Calculated properties

NaFeGeF7 (space group Imma); r²SCAN; mass density 3.30 g/cc; energy relative to competing phases 23 meV/atom; energy of cohesion 4.26 eV per atom
rhombohedral ordered Hg$_{4}$I$_{0.5}$Br$_{0.5}$ (space group R3m); optB86b-vdW; formation energy from the elements -0.06 eV per atom
rhombohedral Hf$_{3}$Cd (space group R3m); r²SCAN; magnetic moment 0.00 Bohr magnetons per atom
orthorhombic BaDy$_{2}$NiO$_{5}$ (space group Pnma); r2SCAN+U; formation energy from the elements -3.17 eV per atom
cubic Rb$_{2}$CoCl$_{6}$ (space group Fm$\bar{3}$m); r2SCAN+U (remark: the magnetic order is undecided); max. atomic moment 0.13 μB; net magnetization 0.05 T; modulus of the electron spin polarization P(E$_{F}$) 81 %; lowest energy among non-FM spin configurations, referenced to FM 2 meV per magnetic atom
orthorhombic Sb$_{2}$SiO$_{5}$ (space group Cmc2$_{1}$); r2SCAN+D4; mass density 5.42 g/cc; energy relative to competing phases 49 meV/atom
monoclinic K$_{2}$TiS$_{3}$ (space group C2/m); r²SCAN; V/N 23.8 Å^3/atom
orthorhombic Na$_{2}$PdTe$_{2}$ (space group Immm); r2SCAN+rVV10; mass density 5.06 g/cc; energy relative to competing phases 47 meV/atom; energy of cohesion 3.11 eV per atom; N(E$_{F}$) 0.06 per eV per atom